Simulation summary

crystal & case & method & remark & molecular adsorption energy (negative if bound) [eV] \\
\hline
methylated a-SiO$_2$ slab modeling SiOCH, bearing 2.8 Si-CH$_3$ groups and 1.4 OH groups per nm² & tricarbonyl(2,3-dimethylbutadiene)ruthenium adsorbed on a full inhibitor layer of (dimethylamino)trimethylsilane (bound by SiMe3(NMe2) + H* → SiC3H9* + C2H7N; 0.7 per nm²), 1.45 nm² cell & rev-vdW-DF2//r2SCAN+rVV10 & not checked against measurements; one patch of a glass that a learned potential made; the slab may have a lower form & -0.47 \\
W (110), bare & H2O adsorbed on a full inhibitor layer of hexafluoroacetylacetone (enol) (bound by Hhfac → C5HO2F6* + ½ H2; 2.0 per nm²), 1.48 nm² cell & rev-vdW-DF2//r2SCAN+rVV10 & r2SCAN+rVV10 missed its lab check on layers' densities and losses & -1.00 \\
amorphous Si3N4 with 4.3 NH2 and 4.3 NH per nm² & tricarbonyl(trimethylenemethane)ruthenium adsorbed on a full inhibitor layer of butylamine (bound by BuNH2 → C4H11N*; 1.7 per nm²), 1.16 nm² cell & ωB97M-V//r2SCAN+rVV10 & not checked against measurements; one patch of a glass that a learned potential made; the reference layer relaxed to a lower form; the slab has a lower form & -0.87 \\
bare Ru(0001) & RuO4 adsorbed on a full inhibitor layer of 2,2,6,6-tetramethyl-3,5-heptanedione (enol) (bound by Hthd → C11H19O2* + ½ H2; 1.9 per nm²), 1.57 nm² cell & optB88-vdW//r2SCAN+rVV10 & not checked against measurements; the adsorbed precursor is ionized, so this holds only at about one per cell & -1.12 \\